crystal & symmetry & theory & K0 [GPa] \\
\hline
Nd2MgGe2 & P4/mbm & r²SCAN & 71 \\